First-principles data

zirconium platinum arsenide (ZrPt₅As) (P4/mmm, no. 123), neutral interstitial Pt, 28-atom supercell, referenced to the pure elements | r2SCAN | formation enthalpy 2.42 eV
InGaSTe (P3̄m1, no. 164), two-dimensional (2D) nanosheet, thickness of 2 layers | HSE06+D3 | cleavage energy Ecl 0.22 J/m^2
Ga2TeS, neutral Ga-on-S antisite in a sheet, 48-atom cell | r2SCAN (remark: doubtful) | WF 5.17 eV
hafnium tantalum nitride (HfTaN) (P4/nmm, no. 129) | HSE06 | N(E) within ~0.2 eV of EF 0.388 states/eV per atom
BiSbSSe₂ (Cm, no. 8) | rev-vdW-DF2 | mean atomic volume 27.2 Å³/atom
scandium indium zinc selenide (ScInZnSe₃) (P2₁/m, no. 11), (001) face, film thickness 9.7 Å | N12 | CBM depth below vacuum 3.62 eV
calcium iridium oxide (Ca₂IrO₄) (Cmmm, no. 65) | rSCAN (remark: doubtful: it includes the strain energy of another functional's geometry) | formation enthalpy -2.28 eV/atom
Mo₂Re₂S₅Se₃ (Pm, no. 6) | r²SCAN+D3(BJ) | mean Se–neighbor distance (3 nearest neighbors) 2.534 Å
Zr-Sn compound Zr₂Sn (I4/mmm, no. 139), (100) face, film thickness 9.3 Å | r2SCAN | N(E) within ~0.2 eV of EF 1.089 states/eV per atom
Te (Pm-3m), Sb substituting for Te, 1 in 64 | r2SCAN | lattice parameter a 3.190 Å | doped-site bond distance d_avg, averaged over the 6 nearest neighbours 3.106 Å | ΔV_atom/V_atom -0.039 %
In2AlAs2Sb (Cm), (010) surface, 4.3 Å film | HSE06 | computed band gap 2.12 eV
Mg-Ti-Ir-Al compound MgTiIrAl (F4̄3m, no. 216), (110) face, film thickness 4.4 Å | r²SCAN+SOC | CBM depth below vacuum 4.08 eV
Mg2CdZnSe4 (I-42m), (100) surface, 11.8 Å film | r2SCAN | surface energy per unit area 1.14 J/m^2
Si₂CSn (Fmm2, no. 42), (100) face, film thickness 16.5 Å | vdW-DF2 (remark: doubtful: it includes the strain energy of another functional's geometry) | surface energy per unit area 0.77 J/m^2
Hg₄Zn₅CdS₆Te₄ (Cm, no. 8) | HSE06 (remark: doubtful: it includes the strain energy of another functional's geometry) | energy of mixing ΔE_mix (reference states: Hg₂Cd₃S₃Te₂ and Hg₂Zn₃S₃Te₂, both in space group R3m) -1.639 meV atom⁻¹
Sc-Rh-Au compound ScRhAu₂ (I4̄m2, no. 119), (100) face, film thickness 4.0 Å | HSE06 | WF 4.24 eV
FeCo2 (R3m) | HSE06 | N(E) within ~0.4 eV of EF 0.320 states/eV per atom | spin polarization near the Fermi level -39.93 % | largest atomic spin magnetic moment 3.257 μB
palladium telluride (Pd₅Te) (C2/m, no. 12), (010) face, film thickness 7.9 Å | r2SCAN | N(E) within ~0.2 eV of EF 0.646 states/eV per atom
In2Ga6Se7S (P3m1), Cl substituting for Se (site 3 of 7), 1 in 21 | HSE06+D3(BJ) (remark: doubtful) | net μ_spin per cell 1 μB
GaSb (I-4m2), (100) surface, 8.2 Å film | HSE06 (remark: doubtful: it includes the strain energy of another functional's geometry) | surface energy per unit area 0.44 J/m^2
ferroelectric LiTaO3 (R3c), Te substituting for Ta, 25% Te | LDA | computed width of the largest electronic gap close to EF 1.911 eV | computed energy gap between occupied and unoccupied states 0.000 eV [experiment: undoped LiTaO3 (R3c): band gap = 4.6 eV]
lanthanum iron palladium oxide (La₂FePdO₆) (R3̄, no. 148), neutral La vacancy, 30-atom supercell, referenced to the pure elements | r2SCAN (remark: not the ground state; doubtful) | formation enthalpy 8.99 eV
thortveitite (scandium disilicate), Sc-site Gd, on 1 of 8 sublattice sites | PBEsol | computed width of the largest electronic gap close to EF 3.674 eV | computed energy gap between occupied and unoccupied states 3.674 eV
Al₃NP₂ (P4̄m2, no. 115), P-site O (site 3 of 3), on 1 of 16 sublattice sites | r2SCAN | lattice parameter a 3.598 Å | c 14.92 Å | doped-site bond distance d_avg, averaged over the 4 nearest neighbours 2.065 Å | ΔV_atom/V_atom -2.527 %
Au-In compound Au₃In₄ (I4̄3d, no. 220), Au-site Hg, on 1 of 12 sublattice sites | PBEsol | ΔE_sub 0.41 eV
La4GaSn3 (Pmm2), Si substituting for Ga, 1 in 4 | LDA (remark: doubtful: it includes the strain energy of another functional's geometry) | ΔE_sub -0.11 eV
Al₂NP (P4̄m2, no. 115) | LDA | N(E) within ~0.4 eV of EF 0.149 states/eV per atom
ScAsS (P4/nmm) | PBE0 | computed energy gap between occupied and unoccupied states 0.048 eV
potassium titanium tin oxide (K₂TiSnO₆) (P4mm, no. 99) | r2SCAN | spin polarization near the Fermi level -81.08 % | largest atomic spin magnetic moment 0.515 μB
ordered Sn₂.₅Si₀.₅N₄ (R3̄m, no. 166) | GLLB-SC | average electron effective mass 0.16 m0
Hf3ZrN (Pm-3m), C substituting for N, 1 in 8 | PBEsol | N(E) within ~0.4 eV of EF 0.859 states/eV per atom
Rh-Pd-Cu-In compound RhPdCuIn (F4̄3m, no. 216) | N12 | N(E) within ~0.4 eV of EF 0.328 states/eV per atom